Calculations on monoclinic NbMo₂WS₃Se₅ (space group Pm, No. 6) with r2SCAN+rVV10 (remark: doubtful: it includes the strain energy of another functional's geometry) yield an E_f of -0.87 eV per atom.
With r2SCAN, we obtain for PtPdNi2Si4 (space group Pm) an E_f of -0.53 eV per atom.
Calculations on monoclinic NbSnSe₄ (space group P2/m, No. 10) with LDA (remark: doubtful: it includes the strain energy of another functional's geometry) yield an E_f of -0.54 eV per atom.
With LDA, we obtain for monoclinic ordered GeS₀.₅Se₀.₂₅Te₀.₂₅ (space group Pm, No. 6) an E_f of -0.21 eV per atom.
Calculations on an ultrathin sheet of monoclinic Sn₂ZnO₃ (space group P2₁/m, No. 11) (1 ML) with PBE+D3 yield an E_f of -1.05 eV per atom.
With PET-OMat-S (machine-learned potential), we obtain for orthorhombic Hg₂ZnTe₃ (space group Imm2, No. 44) an E_f of -0.26 eV per atom.
Calculations on monoclinic Mg₄Cd₃O₇ (space group C2/m, No. 12) with r2SCAN+rVV10 yield an E_f of -2.20 eV per atom.
With PBE, we obtain for monoclinic InAlO₃ (space group Cm, No. 8) an E_f of -2.12 eV per atom.